With r²SCAN + a wind-force scattering model, we obtain for the jump of one host Pt atom into a neighboring Pt vacancy in PtAl [P213] (3.02 Å jump with fractional vector 0.19, -0.31, 0.5) (remark: this method missed its lab check; its sign is often wrong in transition metals) an electron-wind parameter K = ρZ_wind for I ∥ jump vector, counted negative when the wind drives the atom along the electron flow of -452 μΩ-cm.
With rev-vdW-DF2, we obtain for the band of the torsion of OH2 bonded to Al (mixed with the Al-O stretch of OH bonded to Al; bend of OH bonded to Al; one mode per cell) on AlN(0001) covered by 3/4 ML OH + 1/4 ML H2O at Al atop sites (1.0 nm² per periodic cell) (remark: the slab has an unscreened polarization field) a harmonic vibrational wavenumber ν̃ of 750 cm^-1.
Calculations on Cl at the Σ9 (114)[1-10] symmetric tilt grain boundary in fcc Cu (substituting for Cu, 3.69 solute atoms per nm²) with r²SCAN (remark: a lower structure may exist; the solute changed the boundary's structure) yield a minimum Cl-Cu distance of 2.35 angstrom, a minimum Cl-Cl distance of 2.53 angstrom, a q_Bader(Cl solute) of -0.44 e and a change in grain boundary normal expansion with respect to the clean boundary of 0.43 angstrom.
With scalar-relativistic PBE0, we obtain for an isolated neutral Be–Be atom pair (unrestricted formalism, lowest electronic state obtained) (remark: unlike r2SCAN's) a N↑ − N↓ at 1.8 Å separation of 0.00.
Calculations on Si2H6 adsorbed on Ni/Si-terminated NiSi(010) (axes b < a < c) with rev-vdW-DF2 (remark: this method missed its lab check) yield an adsorption energy E_ads (negative = bound) of -0.95 eV and a formation energy relative to SiH4(g) and H2(g) of -0.84 eV.
With a collision-limit estimate on CCSD(T)//PBE0-D3(BJ), we obtain for the gas-phase reaction [YH3]2 → 2 YH3 (remark: not checked against measurements) an upper-limit estimate of log10(k∞ / s⁻¹) at T = 200 °C of -11.9, an upper-limit estimate of log10(k∞ / s⁻¹) at T = 300 °C of -6.4 and an upper-limit estimate of log10(k∞ / s⁻¹) at T = 400 °C of -2.6.
With r²SCAN on r²SCAN+rVV10 geometries, we obtain for intact adsorbed PhSH on amorphous Al2O3 with 7.2 OH groups/nm² (adsorbate coverage of 0.90 per nm²) (remark: one small patch, and a learned potential made the glass; the surface is metastable, as it has a lower form) a ΔE_vac (adsorbate-covered minus adsorbate-free surface) of -0.40 eV.
With transition-state theory on rev-vdW-DF2//r²SCAN+rVV10, we obtain for the reaction GaCl3(g) → GaCl2* + Cl* (dissociative adsorption; GaCl2 goes to the P atom and Cl to the In atom) at the two atoms of one dimer (bare In and bare P) on clean InP(001)-(2×4) in the mixed-dimer model (in-plane supercell area 2.77 nm²) (remark: r2SCAN+rVV10 missed its lab check on barriers; the saddle may be that of another motion) a base-10 logarithm of the rate constant (s⁻¹) at 400 °C, with the adsorbed state as the initial state of 10.5, a base-10 logarithm of the rate constant (s⁻¹) at 550 °C, with the adsorbed state as the initial state of 11.0 and a base-10 logarithm of the rate constant (s⁻¹) at 700 °C, with the adsorbed state as the initial state of 11.3.
With a collision-limit estimate on r²SCAN-D4//PBE0-D3(BJ), we obtain for the gas-phase reaction BMe2(NHMe) → BMe2 + NHMe (remark: not checked against measurements) an upper-limit estimate of log10(k∞ / s⁻¹) at T = 200 °C of -36.2, an upper-limit estimate of log10(k∞ / s⁻¹) at T = 300 °C of -26.4 and an upper-limit estimate of log10(k∞ / s⁻¹) at T = 400 °C of -19.5.
With rev-vdW-DF2//r²SCAN+rVV10, we obtain for the reaction Si2H6(g) → SiH3* + SiH3* (dissociative adsorption) at the two atoms of one dimer (bare Si and bare Si) on Si(001)-(2×1):H with one C atom in the nearest like top-layer position not directly bonded to the reaction site, which is itself not part of the H coverage (in-plane supercell area 2.36 nm²) (remark: not checked against measurements) an adsorption energy prior to reaction, negative for binding of -0.39 eV and a reaction energy relative to the separated reactants of -2.46 eV.
With ωB97M-V//ωB97X-D3(BJ), we obtain for the gas-phase dissociative ionization e⁻ + MoO2Cl(OtBu) → MoO2Cl + OtBu⁺ (rearranged) + 2 e⁻ (remark: not checked against measurements) a thermochemical onset at 0 K of 10.09 eV.
Calculations on interstitial Si in Zr [P63/mmc] with r²SCAN yield a μ(Si) of 0.0 μ_B, a defect relaxation volume of 20.3 Å3 and a minimum Si-Zr distance of 2.51 angstrom.